| Formula | Symmetry | System | Method | Remark | Result |
|---|---|---|---|---|---|
| Sr2TiNbO6 | P4/mmm | -2% biaxial strain in the (001) plane | GGA-PBE | - | DOS within ~0.2 eV of EF 0.196 states/eV per atom; strain-induced change in total energy 13.04 meV atom⁻¹; average in-plane stress (σxx + σyy)/2 (tensile > 0) -8.306 GPa |
| GeSi3C3Sn | P3m1 | -1.6% uniaxial strain along [11-20] | GFN1-xTB (tight binding) | - | DOS within ~0.2 eV of EF 0.090 states/eV per atom; strain-induced change in total energy 2.570 meV atom⁻¹; σ_uniaxial (tensile > 0) -3.271 GPa |
| L12 ScAl3 | - | +1.5% biaxial strain in the (001) plane, other dimensions held | DFT-LDA | - | DOS within ~0.2 eV of EF 0.352 states/eV per atom; Fermi-surface average of vF 6.754 10⁵ m/s |
| FeCoB2 | Pmc21 | +2.4% uniaxial strain along [001] | GGA-PBE | - | DOS within ~0.2 eV of EF 0.538 states/eV per atom; spin polarization near EF -59.18 %; largest local magnetic moment (spin contribution) 1.199 Bohr magnetons; strain-induced change in total energy 3.234 meV atom⁻¹; σ_uniaxial (tensile > 0) 5.702 GPa |
| Mo3C2P | R32 | - | r²SCAN | - | DOS within ~0.2 eV of EF 0.271 states/eV per atom |
| Ag4In2SnSb | Pmm2 | at 1.5 GPa | GGA-PBEsol | - | DOS within ~0.2 eV of EF 0.385 states/eV per atom |
| Cu2NiSn | Fm-3m | - | DFT-LDA | - | DOS within ~0.2 eV of EF 0.411 states/eV per atom; Fermi-surface average of vF 7.656 10⁵ m/s |
| WMoC | I-4m2 | +1.6% uniaxial strain along [110] | revTPSS | - | DOS within ~0.2 eV of EF 0.411 states/eV per atom |
| Co4GeP | P-6m2 | - | GGA-PBE | - | DOS within ~0.2 eV of EF 0.914 states/eV per atom |
| LiZrNbCo | Pmm2 | - | RPBE | - | DOS within ~0.2 eV of EF 0.977 states/eV per atom |
| Ta3Nb3Ga2 | Pmm2 | -3% uniaxial strain along [100] | AM05 | - | DOS within ~0.2 eV of EF 1.198 states/eV per atom |
| VAs | P63/mmc | - | r²SCAN | - | DOS within ~0.2 eV of EF 0.688 states/eV per atom |
| Pb2Si3C3Sn2 | P3m1 | - | r²SCAN | - | DOS within ~0.2 eV of EF 0.340 states/eV per atom |
| Ga2B2N3P | Pmm2 | at 2 GPa | vdW-DF-cx | - | DOS within ~0.2 eV of EF 0.186 states/eV per atom |
| VSn2 | P6422 | - | PW91 | - | DOS within ~0.2 eV of EF 0.572 states/eV per atom; spin polarization near EF 13.02 %; largest local magnetic moment (spin contribution) 1.030 Bohr magnetons |
| CaLa2Ti | P-3m1 | on the lattice of CaLa2Zr | GGA-PBE | - | DOS within ~0.2 eV of EF 1.490 states/eV per atom; Fermi-surface average of vF 2.350 10⁵ m/s |
| Zr2CAl MAX phase | P63/mmc | - | r²SCAN | - | DOS within ~0.2 eV of EF 0.303 states/eV per atom |
| TaWN2 | P3m1 | - | GGA-PBE | - | DOS within ~0.2 eV of EF 0.625 states/eV per atom |
| CuZnO2 | P3m1 | - | GGA-PBE | - | DOS within ~0.2 eV of EF 0.645 states/eV per atom; spin polarization near EF -35.05 %; largest local magnetic moment (spin contribution) 0.434 Bohr magnetons |
| MoReS4 | - | ultrathin sheet, +1.6% biaxial strain in its plane | r²SCAN | doubtful: the average over energy may be far from the value at the Fermi level itself, and can even change the other way | DOS within ~0.2 eV of EF 0.559 states/eV per atom |
| Ta2TiSi6 | C222 | -3% uniaxial strain along [010] | r²SCAN | - | DOS within ~0.2 eV of EF 0.212 states/eV per atom |
| VS2 | P-3m1 | - | LDA (VWN) | - | DOS within ~0.2 eV of EF 0.682 states/eV per atom; Fermi-surface average of vF 3.448 10⁵ m/s |
| Ga2AlNAs2 | P3m1 | +0.75% biaxial strain in the (0001) plane | TPSS | - | DOS within ~0.2 eV of EF 0.098 states/eV per atom |
| TiNiSi2 | P4/mmm | - | LAK | - | DOS within ~0.2 eV of EF 0.462 states/eV per atom; Fermi-surface average of vF 4.515 10⁵ m/s |